[PBEsol ΔSCF on r2SCAN+rVV10 geometries] AlN(101̄0) (clean surface), C atom (bonded to 3 H and N; one of 2 alike) of intact adsorbed HNMe2, coverage 1.08 per nm² (remark: not checked against measurements): core-level C 1s binding-energy shift (relative to C bonded to 3 H and N in gaseous HNMe2) = -0.02 eV